Computed values

1. AgCuBr2 [P-4m2, no. 115]: PET-MAD-S 1.6 (machine-learned potential) (remark: doubtful: the cell and its end members may not have kept one structure) formation energy referenced to the F-43m phases of AgBr and CuBr 4.074 meV per atom